r2SCAN on HSE06 geometries run on monoclinic hafnia, B on the Hf site, charge +1, spin 1, about C1 symmetry, nucleus: Hf with 7 O at 2.03 to 2.20 Å, 4.39 Å from the atom with the most spin (remark: a lower, rearranged state exists; the isotropic part lacks core polarization) finished: A_iso(¹⁷⁷Hf) = -11.7 MHz, ¹⁷⁷Hf anisotropic hyperfine parameter b (A∥ = a + 2b) = -0.36 MHz
LDA on rescaled PBEsol geometries run on nickel disilicide, B step edge (close-packed, triangular microfacet) on the (111) face, fluorite structure, unreconstructed, terrace ending in a whole Si-Ni-Si layer, one layer high, from the vicinal (553) surface with terraces 14.3 Å wide, second lowest-energy edge termination in PBEsol at midway chemical potentials, whose least coordinated atom is Ni with 4 neighbours, with 1 fewer Si atom per period than the crystal and its terraces would have (remark: rough, as it depends on the slab's thickness; such dipoles came out smaller than the few measured ones) finished: dipole moment per step-edge period μ_step (positive for a work function decrease) = -0.223 D
r2SCAN run on amorphous indium gallium oxide with an atomic In:Ga ratio of 1:1, In atom (with a share of the trapped electrons; neighbours O at 2.20, 2.21, 2.24, 2.40 and 2.54 Å; nearest metal Ga at 2.70 Å; 1.65 Å from the defect) at an O vacancy (charge 0; the missing O was bonded to 1 In and 2 Ga; nearest metals Ga at 1.6 Å, In at 1.6 Å, Ga at 2.7 Å, Ga at 3.0 Å and In at 3.2 Å) (remark: not checked against measurements; a learned potential made the glass; with the core hole its sign may differ) finished: initial-state In 1s core-level binding energy shift relative to the In average in the defect-free film = 0.20 eV, initial-state In 1s core-level binding energy shift relative to the same atom in the defect-free structure = 0.29 eV
HISS run on diamond cubic silicon (Fd-3m, no. 227), Ta in an interstitial position, spin-polarized, total moment 1 μB at charge state 0 and 0 μB at charge state -1 (remark: such values missed their lab check) finished: PL band width W(0 K) for hole capture by the -1 state = 0.12 eV
HSE06 run on monoclinic gallium(III) oxide, Ga-site vacancy, charge 0, spin 1/2, on the Ga site with 4 O at a mean 1.84 Å, about C1 symmetry, nucleus: Ga with 4 O at 1.83 to 1.85 Å, 3.98 Å from the atom with the most spin (remark: this charge is never the stable one; the isotropic part lacks core polarization) finished: smallest-magnitude principal value of the ⁶⁹Ga hyperfine tensor = 2.27 MHz, gallium-69 hyperfine parameter along the principal axis of second-strongest coupling = 2.67 MHz, ⁶⁹Ga principal hyperfine coupling constant (largest in magnitude) = 5.28 MHz
PBEsol on rescaled r2SCAN geometries run on tetragonal titanium trialuminide (I4/mmm, no. 139), freestanding [100]-oriented nanowire, 0.65 nm in diameter,, D022 structure, 8 atoms per repeat, as Al6Ti2 finished: N(EF) = 0.950 states/(eV atom)
r2SCAN run on amorphous In-Ga-Zn-O (In:Ga:Zn = 4:2:3), O atom (bonded to 1 In and 2 Ga; 2.56 Å from the defect) at an O vacancy holding one H (charge -1; as H on metal; the missing O was bonded to 3 In; nearest metals In at 1.7 Å, In at 2.1 Å, In at 2.3 Å, Ga at 3.0 Å and Zn at 3.1 Å) (remark: such values missed their lab check; a learned potential made the glass; it may ionize in a larger cell; metals trap two of the electrons, and in HSE06 such forms are almost never as stable as charge +1) finished: ¹⁷O QCC (C_Q) = 4.60 MHz, EFG tensor asymmetry = 0.42
transition-state theory on rev-vdW-DF2//r2SCAN+rVV10 run on amorphous SiO2 film surface with an areal OH density of 4.1/nm², Mo(CO)6 adsorbed on a full inhibitor layer of 1,2,4-triazole (bound by triazole + OH* → C2H2N3* + H2O; 3.4 per nm²), A = 1.45 nm², P = 10 Pa (remark: not checked against measurements; one patch of a glass that a learned potential made; the slab has a lower form; with estimated vibrations) finished: lg θeq for molecular adsorption at 250 °C, with no reactions considered = -8.6
PBEsol run on antipolar orthorhombic (Pbca) HfO2 co-doped with 6.25 cat.% Al and 6.25 cat.% Nb, cell and ions relaxed to zero stress, single Hf28Al2Nb2O64 SQS cell (remark: not checked against measurements) finished: shortest axis of the pseudocubic unit cell = 4.959 Å, intermediate pseudocubic lattice parameter = 5.023 Å, longest pseudocubic axis = 5.188 Å
r2SCAN-D4//ωB97X-D3(BJ) run on gas-phase dissociation SiF4(PMe3) → SiF4 + PMe3 (remark: not checked against measurements) finished: bond strength (BDE, 0 K) = 0.29 eV
r2SCAN+rVV10 on r2SCAN geometries run on amorphous Si4O5N2 with one added Al atom, q = +2, EF = Eg/2 above the VBM, average of the lowest-energy sites of all cells (remark: not checked against measurements; a learned potential made the glass; charge or spin leaves the guest in some cells) finished: heat of solution relative to bulk Al = 2.02 eV, formation energy with μ_Al set to the energy of an isolated Al atom = -1.72 eV
optB88-vdW//rev-vdW-DF2 run on decomposition of adsorbed CCN to adsorbed CN and adsorbed atomic carbon on the Ir(211) surface (remark: the same calculation in rev-vdW-DF2 missed its lab check) finished: Ea from the adsorbed reactant = 1.00 eV
r2SCAN+rVV10 run on Ti(NMe2)4 adsorbed on bare Mo(110), molecular adsorption, coverage 0.89 nm⁻² finished: Bader charge on the adsorbate (net, positive for electron loss) = -0.58 e, adsorption-induced work function change = -1.65 eV
r2SCAN run on wurtzite GaN (P63mc), vacancy of Ga next to interstitial H, charge -1, C1 but nearly Cs symmetry, atom: the defect's H, with 1 N as neighbours finished: d(H···N) to the closest acceptor that N–H points towards = 2.51 Å, N···N distance to the nearest acceptor that the N–H bond points toward = 3.28 Å, ∠N–H···N (nearest acceptor faced by N–H) = 132 °
HSE06 run on monoclinic YAl3N4 (Cm, no. 8), Ru on the Al site, ordered compound, not a random alloy, Wyckoff site 2a, 4 × N at d_avg = 1.95 Å finished: Ru–N nearest-neighbour bond length for charge 0 = 1.95 Å, displacement of Ru from the lattice site in charge state 0 = 0.13 Å, Ru–N nearest-neighbour bond length for charge -1 = 2.05 Å, displacement of Ru from the lattice site in charge state -1 = 0.26 Å, Ru–N nearest-neighbour bond length for charge -2 = 2.20 Å, displacement of Ru from the lattice site in charge state -2 = 0.13 Å
TASK run on a Si vacancy near the interface of pseudomorphic Si0.75Ge0.25 on Si(001), 4.8 Å into the Si0.75Ge0.25 from interface 1, at a site bonded to 4 Si (remark: one site in one model; a nearby site is lower; a lower state of another sort isn't counted; includes a wider rearrangement of the stack; the same calculation in HSE06 missed its lab check) finished: effective U for charge state -1 = 0.05 eV
r2SCAN-D4//ωB97X-D3(BJ) run on gaseous AlH3(NCMe), name: (acetonitrile)trihydridoaluminium (remark: not checked against measurements) finished: VIE = 9.28 eV, IE_ad = 8.26 eV, EA_ad = 0.69 eV, VDE (anion) = 2.01 eV
LDA run on Pca2₁ HfO2 with 3.12% Ca on cation sites, compensated by vacancies on 1.56% of O sites, film orientation (001), biaxial strain -1%, one Hf31CaO63 SQS, switching path: uniform, via tetragonal (remark: not checked against measurements) finished: energy barrier for polarization reversal = 60.9 meV per formula unit, energy of the switched state relative to the initial state, with the dopant sites unchanged = 18.1 meV per formula unit, spontaneous polarisation along c, taken as half the switched charge = 54.6 μC/cm2
r2SCAN run on low-density a-InGaZnO4 model with ρ = 4.75 g·cm⁻³, O atom (bonded to 1 In and 2 Zn; 3.48 Å from the defect) at interstitial H (charge +1; as a hydroxyl; nearest metals In at 2.6 Å, In at 2.6 Å, In at 3.0 Å, Ga at 3.0 Å and Zn at 3.3 Å) (remark: not checked against measurements; a learned potential made the glass; without the cell's charged background, about 0.2 eV higher per unit of positive charge; with the core hole its sign may differ) finished: initial-state O 1s core-level binding energy shift relative to the O average in the defect-free film = -0.53 eV, initial-state O 1s core-level binding energy shift relative to the same atom in the defect-free structure = 0.22 eV
PBEsol ΔSCF on r2SCAN+rVV10 geometries run on clean RuAl(110) surface, W atom (in F4W; bonded to 4 F, and to Ru of the surface) of reacted WF6 (split into F4W (on Al and Ru) and 2 × F (on Al and Ru)), adsorption density 1.00 nm⁻² (remark: not checked against measurements; other products may be lower; less sure for a transition metal in a compound) finished: W 4f7/2 BE shift from W with 6 bonded F neighbors in WF6 vapor (WF of the adsorbate-free surface added) = -6.93 eV
scalar-relativistic ωB97M-V run on Ge–Au pair (neutral atoms, isolated), zero of energy at infinitely separated atoms, lowest electronic state obtained (remark: not checked against measurements) finished: interaction energy ΔE_int at 0.8 Å = 527.9 eV, interaction energy ΔE_int at 0.9 Å = 326.1 eV, interaction energy ΔE_int at 1 Å = 205.1 eV, interaction energy ΔE_int at 1.1 Å = 128.3 eV, interaction energy ΔE_int at 1.2 Å = 80.04 eV, interaction energy ΔE_int at 1.3 Å = 49.50 eV
LAK on r2SCAN geometries run on amorphous Ga-Zn oxide (Ga:Zn = 1:1), O atom (neighbours Ga at 1.90 Å (which has 3 O), Zn at 1.93 Å (3 O), Zn at 2.03 Å (4 O), Zn at 2.22 Å (6 O); 2.54 Å from the defect) at an O vacancy (charge +1; the missing O was bonded to 2 Ga and 2 Zn; nearest metals Ga at 1.8 Å, Ga at 1.8 Å, Zn at 2.3 Å, Zn at 2.4 Å and Zn at 3.5 Å) (remark: not checked against measurements; a learned potential made the glass; this form is never the stable one in HSE06) finished: ¹⁷O a_iso = -80.0 MHz, ¹⁷O hyperfine principal value (smallest in magnitude) = -64.0 MHz, oxygen-17 principal hyperfine parameter A of intermediate magnitude = -64.0 MHz, ¹⁷O hyperfine tensor eigenvalue of greatest magnitude = -111 MHz
transition-state theory with Eckart tunneling on PW6B95-D3(BJ)//ωB97X-D3(BJ) run on the gas-phase oxidative addition Co(CO)3 + CH3CH2I → Co(C2H5)I(CO)3 (remark: the same calculation in ωB97M-V missed its lab check on rates; may be far slower at low pressure; backside and radical paths weren't searched) finished: log10 of the high-pressure-limit rate constant (cm³ molecule⁻¹ s⁻¹) at 100 °C = -22.6, log10 of the high-pressure-limit rate constant (cm³ molecule⁻¹ s⁻¹) at 200 °C = -20.9, log10 of the high-pressure-limit rate constant (cm³ molecule⁻¹ s⁻¹) at 300 °C = -19.8, log10 of the high-pressure-limit rate constant (cm³ molecule⁻¹ s⁻¹) at 400 °C = -19.0
r2SCAN-D4//ωB97X-D3(BJ) run on the gas-phase dissociation GeH3Cl → GeH3 + Cl (remark: not checked against measurements) finished: bond strength (BDE, 0 K) = 4.04 eV